Simulation summary

With diffusion Monte Carlo on cohesion (with LDA's fixed nodes, against r2SCAN), we obtain for Ca3N2 (space group R-3c) a change in cohesive energy on going from DFT to diffusion QMC of -0.21 eV atom⁻¹.
With r2SCAN, we obtain for FeCoAu₂ (space group P4mm, no. 99) a volume per atom of 14 Å³/atom.
With r2SCAN, we obtain for NbPt₃Si (space group I4/mmm, no. 139) a crystal density of 14.94 g/cm^3, an E_compound − E_competing phases of 25 meV/atom, a crystal binding energy relative to isolated atoms of 6.39 eV atom⁻¹ and a DOS at the Fermi level of 0.30 per eV per atom.
Calculations on Tl₂In₂Se₃ (space group P2₁/c, no. 14) with a learned potential, Reuss's bound at 300 K, on a structure that the potential relaxed and DFT didn't yield a K_R (300 K, MLIP) of 28.1 GPa.
Calculations on GeNb₂O₅ (space group P1̄, no. 2) with r2SCAN yield an enthalpy of formation of -2.5 eV atom⁻¹.
With r2SCAN, we obtain for a CoRhIn₂(211) slab (space group Fm3̄m, no. 225) a specific surface energy of 1.4 J/m^2.
With r2SCAN+U, we obtain for CuFeHf₂O₆ (space group Pc, no. 7) an enthalpy of formation of -2.8 eV atom⁻¹.
Calculations on KClO₃ (space group I4̄2m, no. 121) with r2SCAN yield a r2SCAN high-frequency relative permittivity of 2.13.
Calculations on Sr2FeCrO5 (space group Ima2) with r2SCAN+U yield a crystal density of 5.02 g/cm^3.
With r2SCAN, we obtain for Al6B (space group P-3m1) a theoretical bandgap of 0.0 eV.
With r2SCAN+U, we obtain for CaMnAl2O6 (space group C2/m) a volume per atom of 11 Å³/atom.
Calculations on Hg3Sb2Se3 (space group R3m) with r2SCAN+D4 yield a crystal density of 7.51 g/cm^3, an E_compound − E_competing phases of 119 meV/atom and a DOS at the Fermi level of 0.23 per eV per atom.